First-principles data

| Crystal | System | Theory | SiCl3 restoring force (t = 18.39 fs) [eV/Å] | SiCl3 restoring force (t = 35.99 fs) [eV/Å] | SiCl3 restoring force (t = 55.79 fs) [eV/Å] | SiCl3 restoring force (t = 77.79 fs) [eV/Å] | SiCl3 restoring force (t = 104.19 fs) [eV/Å] | SiCl3 restoring force (t = 137.19 fs) [eV/Å] |
|---|---|---|---|---|---|---|---|---|
| Si(111), with one H on each top Si atom, then modified (added HCl: 5.2 per nm²) | recoil ejection of SiCl3 from the surface, kick along the outward normal to the group SiCl3 as a whole, which has 1 Si-Si bond to the surface and whose Si lies 1.72 Å below the highest atom, 1.15 nm² cell at 0 K, one trajectory after a recoil of 6.102 eV | r²SCAN molecular dynamics | 1.37 | 1.75 | 1.91 | 1.96 | 1.91 | 1.81 |